CsO3Cl (space group Pmn21) by HSE06@PBE -> calculated bandgap 6.97 eV
TaVC2 (space group R-3m, #166), (10-10) surface plane, 3.5 Å film by PET-OMat-S (machine-learned potential) -> specific surface energy 2.57 J m-2
RuCoNi (space group P3m1, #156) by PBEsol -> average DOS within approximately ±0.2 eV of the Fermi level 1.436 states/eV per atom, average electron speed at the Fermi level 2.987 10⁵ m/s, spin polarisation near the Fermi level -19.95 %, arithmetic mean of the Voigt and Reuss shear moduli 125.0 GPa, Hill-averaged Young's modulus 322.4 GPa, C11 469.3 GPa
ThSe2S (space group Pm) by rVV10 -> calculated bandgap 0.97 eV
rhombohedral CsGeBr3 (space group R3m, #160) by r2SCAN -> volume 36.4 Å^3/atom
dolomite-type BaB2TiO6 (space group R-3, #148), Zr replacing Ti (ZrTi), 1 in 4 by r2SCAN (remark: doubtful) -> substitutional energy -1.15 eV
TiMoS4 (space group Pm, #6), two-dimensional crystal, 1 layer by LDA -> E_vac − EF 6.27 eV
In4AlGaAs6 (space group Cm), (010) surface, 18.9 Å film by PBEsol -> ionisation energy 4.85 eV
ordered Mg0.5Zn0.5O (space group P3m1, #156), (11-20) surface plane, 8.2 Å film by PBE -> ionisation energy 5.71 eV
RbW2O6 (space group Fm-3m, #225), neutral vacancy on the Rb sublattice (VRb), 36-atom cell by PBEsol -> mean radial shift ⟨Δr⟩ of the defect's first neighbours (negative if inward) -0.020 Å, displacement d_max of the most displaced host atom 0.033 Å
Sn3SSe5, Bi replacing Se (BiSe) (site 4 of 5) in a sheet, 1 in 15 by vdW-DF2 (remark: doubtful) -> E_vac − EF 5.49 eV
SnO (space group Pnma, #62), two-dimensional crystal, 1 layer by LDA -> electron affinity (EA) 3.18 eV [measured: SnO (P4/nmm): electron affinity 3.8 eV (printed film about 4 nm thick, UPS)]
TiSiC2 (space group P3m1, #156), (11-20) surface plane, 4.8 Å film by vdW-DF-C09 (remark: doubtful: it includes the strain energy of another functional's geometry) -> specific surface energy 2.61 J m-2
Ga3Te2Se, Bi replacing Se (BiSe) (site 1 of 2) in a sheet, 16.7% Bi by PBEsol (remark: doubtful) -> total magnetization of the cell 0.500 μB, largest local magnetic moment (spin contribution) 0.052 μB
MoIrCuAl6 (space group I4mm, #107), (100) surface plane, 6.0 Å film by r2SCAN -> E_vac − EF 4.40 eV
ordered PdTe0.5Se0.5S, two-dimensional crystal by PBE -> mixing enthalpy ΔH_mix with respect to Pd2TeSe3 and Pd2TeS3 in the same 2D structure -3.724 meV atom⁻¹
Ge3N4 (space group I-43d, #220) by PBEsol -> formation energy from the elements -0.11 eV atom⁻¹ [measured: Ge3N4 (phase not stated): formation enthalpy -68.2 kJ/mol, or -0.101 eV/atom (298 K)]
Mg5ZnO6 (space group Cmmm, #65), (010) surface plane, 19.0 Å film by LDA -> calculated bandgap 2.68 eV
ScTaO4 (space group I-4m2, #119), (100) surface plane, 7.8 Å film by PBEsol -> specific surface energy 0.83 J m-2
SiO2 (space group Fddd), neutral O vacancy (site 2 of 2), 36-atom cell by r2SCAN+D3(BJ) -> calculated widest band gap in the vicinity of the Fermi level 5.894 eV, calculated HOMO-LUMO energy gap ΔEHL 5.894 eV [measured: undoped SiO2 (phase not stated): band gap 9.0 eV (indirect)]
Co3Ru (space group P6_3/mmc, #194), (0001) surface plane, 8.0 Å film by PBEsol -> specific surface energy 2.74 J m-2
Pb4SnSe5 (space group I4/mmm), (100) surface, 8.8 Å film by r2SCAN (remark: doubtful: it includes the strain energy of another functional's geometry) -> specific surface energy 0.30 J m-2
La2ScAlO6 (space group R-3, #148) by PBE (remark: doubtful) -> directional harmonic mean hole mass ⟨1/mh*⟩⁻¹ 1.028 m_e
ordered BiSbTe2.5Se0.5 (space group Cm, #8) by PBE+D3(BJ) -> a 20.05 Å, cell length b 4.290 Å, unit-cell parameter c 7.429 Å, mass density 7.218 g/cm3, mean NN distance 3.003 Å, conventional-cell β 97.11 deg